DFT results

| Formula | Case | Functional | Remark | Quadrupole coupling C_Q of ¹⁷O [MHz] | Field-gradient asymmetry η |
|---|---|---|---|---|---|
| melt-quenched amorphous InGaZnO$_{4}$ (quench rate 270 K/ps) | O atom (of a hydroxyl; neighbours Ga at 1.92 Å (which has 4 O), Ga at 2.12 Å (5 O), Zn at 2.28 Å (5 O); H at 1.014 Å; 1.01 Å from the defect) at interstitial H (charge -1; as a hydroxyl; nearest metals Ga at 2.5 Å, Ga at 2.6 Å, Zn at 2.6 Å, In at 2.7 Å and Ga at 2.8 Å) | HSE06 on r²SCAN geometries | such values missed their lab check; a learned potential made the glass; it may ionize in a larger cell; metals trap two of the electrons, and in HSE06 such forms are almost never as stable as charge +1; includes a lasting rearrangement of the glass; the sign means little, as η is near 1 | 4.03 | 0.86 |